DFT results

| compound | space group | system | method | remark | result | measured |
|---|---|---|---|---|---|---|
| wurtzite CdTe | P63mc | (10-10) surface, 11.8 Å film | PBE | doubtful: it includes the strain energy of another functional's geometry | specific surface energy 0.2 J/m^2 | - |
| In5GaSb5As | Cm, No. 8 | - | r2SCANh | doubtful: it includes the strain energy of another functional's geometry | alloy formation enthalpy from the Cm parent compounds In5GaAs6 and In5GaSb6 22.51 meV/atom | - |
| Zn2SSe | P3m1, No. 156 | (11-20)-oriented surface, 9.9 Å thick layer | PBE | - | ionization potential 5.9 eV | - |
| GaAl3As4 | Amm2, No. 38 | - | PBE+D3 | - | calculated energy band gap 1.1 eV | Ga0.25Al0.75As (alloy, F-43m): band gap 2.0 eV (300 K, indirect, Schottky barrier photoresponse) |